Calculated properties

[HSE06] V_O–H complex near the a-HfO2/a-SiO2 interface, 5.5 Å into the a-HfO2 from interface 1 (remark: one site in one model; a lower structure may be missing; the passivant doesn't stay bonded at the defect; not checked against measurements): binding energy (positive if bound) relative to interstitial H 3.8 Å into the amorphous HfO2, Fermi level at the VBM of amorphous HfO2 = 0.01 eV, binding energy versus interstitial H 3.8 Å into amorphous HfO2, positive if bound, EF at the center of the a-HfO2 band gap = 0.01 eV